* wurtzite AlN [P63mc], Mg on Al's site next to O on N's site, charge +1, spin 1/2, about Cs symmetry, nucleus: N with 4 Al at 1.88 to 1.90 Å, 2.92 Å from the atom with the most spin: PBEsol on HSE06 geometries isotropic ¹⁴N hyperfine coupling a 1.10 MHz, axial ¹⁴N hyperfine coupling b (A∥ = a + 2b) 2.74 MHz, quadrupole coupling eQVzz/h of ¹⁴N 0.30 MHz, net spin on the atom (in its Voronoi cell) 0.052 electrons